Computed values

[r2SCAN with half a core hole] indium gallium oxide (amorphous, 1 In per 5 Ga), O atom (neighbours Ga at 1.89 Å (which has 4 O), Ga at 1.93 Å (5 O), In at 2.25 Å (6 O), Ga at 2.26 Å (5 O)), quenched sample no. 6, free of defects, convolved with a 1 eV broadening function, energies calibrated on the observed peak of ZnO (remark: not checked against measurements; a learned potential made the glass): oxygen K-edge photoabsorption cross section at peak 1 of 2 = 1.17 Mb, oxygen K-edge photoabsorption cross section at peak 2 of 2 = 0.91 Mb